Calculations on 4H-ZnS [P63mc] (+1.6% biaxial strain in the (0001) plane) with PET-OMat-S+D3(BJ) (machine-learned potential) yield a min. optical phonon freq. at Γ (imag. as negative) of 56.86 cm⁻¹.
Calculations on HgSiNP [P3m1] (under uniaxial strain of -0.75% in the [11-20] direction) with PET-OMat-S (machine-learned potential) yield a min. optical phonon freq. at Γ (imag. as negative) of 62.02 cm⁻¹.
With DFT (r2SCAN), we obtain for YSc2N3 [Immm] (under 6 GPa) a min. optical phonon freq. at Γ (imag. as negative) of 190.6 cm⁻¹.
With PBE+D3(BJ), we obtain for ordered W0.5Mo0.5S2 [P-6m2] (uniaxially strained by +2.4% along [11-20], zero transverse strain) a min. optical phonon freq. at Γ (imag. as negative) of 30.69 cm⁻¹, a one-third of the trace of the high-frequency dielectric tensor of 12.26 and a long-wavelength refractive index n_∞ averaged over polarisation directions of 3.502.